Simulation summary

Sc3Ga3Al (C2/m)
functional: DFT (r2SCAN)
electrons per atom (filled shells, Sc 3d): 1.8
band centre from the Fermi level (filled shells, Sc 3d): -1.45 eV
electrons per atom (filled shells, Ga 4s): 1.1
band centre from the Fermi level (filled shells, Ga 4s): -6.62 eV
electrons per atom (filled shells, Ga 4p): 2.6
band centre from the Fermi level (filled shells, Ga 4p): -2.55 eV

yttrium rhodium zinc silicide YRhZnSi2 (I-4m2)
functional: DFT (r2SCAN)
electrons per atom (filled shells, Si 3p): 3.2
band centre from the Fermi level (filled shells, Si 3p): -3.66 eV

zirconium titanium telluride ZrTiTe (Pnma)
functional: DFT (r2SCAN)
electrons per atom (filled shells, Te 5p): 4.2
band centre from the Fermi level (filled shells, Te 5p): -5.40 eV

C15H10BrClO3 (P-1)
functional: r2SCAN+rVV10
electrons per atom (filled shells, C 2p): 2.7
band centre from the valence band top (filled shells, C 2p): -4.64 eV
electrons per atom (filled shells, H 1s): 0.7
band centre from the valence band top (filled shells, H 1s): -5.42 eV
electrons per atom (filled shells, O 2p): 4.5
band centre from the valence band top (filled shells, O 2p): -3.38 eV

V3Ru2Ga2 (R-3m)
functional: DFT (r2SCAN)
electrons per atom (filled shells, Ga 4p): 2.4
band centre from the Fermi level (filled shells, Ga 4p): -3.85 eV

La2(SeO4)3 (C2/c)
functional: DFT (r2SCAN)
electrons per atom (filled shells, O 2p): 4.8
band centre from the valence band top (filled shells, O 2p): -1.94 eV

Ba3Al2Bi4 (C2/c)
functional: r2SCAN+rVV10
electrons per atom (filled shells, Ba 5p): 6.0
band centre from the valence band top (filled shells, Ba 5p): -14.12 eV
electrons per atom (filled shells, Al 3p): 1.9
electrons per atom (filled shells, Bi 6s): 1.7
band centre from the valence band top (filled shells, Bi 6s): -10.63 eV
electrons per atom (filled shells, Bi 6p): 4.3

calcium tin sulfide Ca2SnS4 (Cmmm)
functional: r2SCAN+rVV10
electrons per atom (filled shells, Sn 5s): 1.2
band centre from the valence band top (filled shells, Sn 5s): -7.27 eV
electrons per atom (filled shells, Sn 5p): 2.0
electrons per atom (filled shells, S 3p): 5.0
band centre from the valence band top (filled shells, S 3p): -1.53 eV

barium platinum arsenide BaPtAs2 (Cmcm)
functional: DFT (r2SCAN)
electrons per atom (filled shells, Ba 5p): 6.0
band centre from the Fermi level (filled shells, Ba 5p): -13.38 eV
electrons per atom (filled shells, Pt 5d): 9.0
band centre from the Fermi level (filled shells, Pt 5d): -3.63 eV
electrons per atom (filled shells, As 4s): 1.8
band centre from the Fermi level (filled shells, As 4s): -11.02 eV

C30H22N2O2S4 (P-1)
functional: r2SCAN+rVV10
electrons per atom (filled shells, N 2p): 2.8
band centre from the valence band top (filled shells, N 2p): -6.31 eV
electrons per atom (filled shells, S 3p): 4.0
band centre from the valence band top (filled shells, S 3p): -3.28 eV

thallium zinc aluminum fluoride TlZnAlF6 (Imma)
functional: DFT (r2SCAN)
electrons per atom (filled shells, Tl 6s): 1.9
band centre from the valence band top (filled shells, Tl 6s): -2.03 eV
electrons per atom (filled shells, Tl 6p): 0.3
band centre from the valence band top (filled shells, Tl 6p): -2.96 eV
electrons per atom (filled shells, Zn 3d): 10
band centre from the valence band top (filled shells, Zn 3d): -2.78 eV

HfZrTiNi3PdAs4 (Pm)
functional: DFT (r2SCAN)
electrons per atom (filled shells, Ni 3d): 8.9
band centre from the Fermi level (filled shells, Ni 3d): -2.29 eV
electrons per atom (filled shells, Pd 4d): 9.1
band centre from the Fermi level (filled shells, Pd 4d): -4.14 eV
electrons per atom (filled shells, As 4s): 1.6
band centre from the Fermi level (filled shells, As 4s): -12.22 eV

francium yttrium fluoride FrY3F10 (Fm-3m)
functional: DFT (r2SCAN)
electrons per atom (filled shells, Y 4d): 0.9
band centre from the valence band top (filled shells, Y 4d): -2.33 eV
electrons per atom (filled shells, F 2p): 5.6
band centre from the valence band top (filled shells, F 2p): -1.49 eV

Ba-Pd-Cu-Sn compound Ba2PdCuSn4 (Amm2)
functional: DFT (r2SCAN)
electrons per atom (filled shells, Ba 5p): 6.0
band centre from the Fermi level (filled shells, Ba 5p): -13.52 eV
electrons per atom (filled shells, Pd 4d): 9.4
band centre from the Fermi level (filled shells, Pd 4d): -3.11 eV
electrons per atom (filled shells, Cu 3d): 9.8
band centre from the Fermi level (filled shells, Cu 3d): -3.02 eV

barium cobalt niobium oxide BaCoNbO5 (C2/c)
functional: r2SCAN+U
electrons per atom (filled shells, O 2p): 5.0
band centre from the valence band top (filled shells, O 2p): -2.41 eV

MnAsTe4 (P2/m)
functional: r2SCAN+rVV10
electrons per atom (filled shells, Mn 3d): 5.5
band centre from the Fermi level (filled shells, Mn 3d): -3.23 eV
electrons per atom (filled shells, As 4s): 1.9
band centre from the Fermi level (filled shells, As 4s): -10.86 eV
electrons per atom (filled shells, As 4p): 3.1
band centre from the Fermi level (filled shells, As 4p): -4.33 eV

Y2Sb2O (C2/m)
functional: r2SCAN+rVV10
electrons per atom (filled shells, O 2p): 4.9
band centre from the Fermi level (filled shells, O 2p): -5.33 eV

V2Cr3Ge (P63/mmc)
functional: DFT (r2SCAN)
electrons per atom (filled shells, V 3d): 3.9
band centre from the Fermi level (filled shells, V 3d): -1.66 eV
electrons per atom (filled shells, Cr 3d): 5.2
band centre from the Fermi level (filled shells, Cr 3d): -2.18 eV
electrons per atom (filled shells, Ge 4s): 1.3
band centre from the Fermi level (filled shells, Ge 4s): -10.07 eV

iron protactinium sulfide FePa2S6 (P2_1/c)
functional: DFT (r2SCAN)
electrons per atom (filled shells, Fe 3d): 6.3
band centre from the valence band top (filled shells, Fe 3d): -3.48 eV
electrons per atom (filled shells, Pa 6d): 2.7
electrons per atom (filled shells, Pa 5f): 1.7
band centre from the valence band top (filled shells, Pa 5f): -2.03 eV
electrons per atom (filled shells, S 3p): 4.4

uranium molybdenum phosphide UMo13P9 (P-6m2)
functional: DFT (r2SCAN)
electrons per atom (filled shells, U 6d): 2.8
band centre from the Fermi level (filled shells, U 6d): -3.85 eV
electrons per atom (filled shells, U 5f): 3.0
band centre from the Fermi level (filled shells, U 5f): -1.01 eV
electrons per atom (filled shells, Mo 4d): 5.4
band centre from the Fermi level (filled shells, Mo 4d): -3.17 eV

SbPS4 (P-1)
functional: r2SCAN+rVV10
electrons per atom (filled shells, Sb 5s): 1.9
band centre from the valence band top (filled shells, Sb 5s): -7.83 eV
electrons per atom (filled shells, Sb 5p): 2.3
electrons per atom (filled shells, P 3p): 2.8
electrons per atom (filled shells, S 3p): 4.5
band centre from the valence band top (filled shells, S 3p): -2.60 eV

La4NiBi2 (I4/mmm)
functional: r2SCAN+rVV10
electrons per atom (filled shells, Bi 6s): 1.6
band centre from the Fermi level (filled shells, Bi 6s): -10.91 eV
electrons per atom (filled shells, Bi 6p): 3.7
band centre from the Fermi level (filled shells, Bi 6p): -2.47 eV

nickel aluminum phosphide Ni2AlP (P2_1/c)
functional: DFT (r2SCAN)
electrons per atom (filled shells, Ni 3d): 8.8
band centre from the Fermi level (filled shells, Ni 3d): -2.85 eV
electrons per atom (filled shells, Al 3p): 2.2
band centre from the Fermi level (filled shells, Al 3p): -4.50 eV
electrons per atom (filled shells, P 3p): 3.7
band centre from the Fermi level (filled shells, P 3p): -5.36 eV

chalcopyrite ZnGeP2 (I-42d)
functional: DFT (r2SCAN)
electrons per atom (filled shells, Zn 3d): 10
band centre from the valence band top (filled shells, Zn 3d): -6.95 eV
electrons per atom (filled shells, Ge 4s): 1.3
band centre from the valence band top (filled shells, Ge 4s): -10.03 eV
electrons per atom (filled shells, Ge 4p): 2.4
electrons per atom (filled shells, P 3p): 4.0